Simulation summary

Formula & Case & Theory & Remark & Ga 1s BE shift (initial state only) vs. mean Ga BE of the defect-free film [eV] & Initial-state contribution to the Ga 1s binding energy shift, referenced to the same atom with no defect present [eV] \\
\hline
low-density non-crystalline InGaZnO4 (mass density 5.24 g/cm³) & Ga atom (bonded to 4 O; 3.68 Å from the defect) at an O vacancy holding one H (charge -1; as H on metal; the missing O was bonded to 1 In, 1 Ga and 1 Zn; nearest metals Zn at 1.6 Å, Ga at 2.1 Å, In at 2.7 Å, In at 3.6 Å and In at 3.7 Å) & r²SCAN & not checked against measurements; a learned potential made the glass; metals trap two of the electrons, and in HSE06 such forms are almost never as stable as charge +1; includes a lasting rearrangement of the glass; without the cell's charged background, about 0.2 eV higher per unit of positive charge; with the core hole its sign may differ & 0.15 & 0.03 \\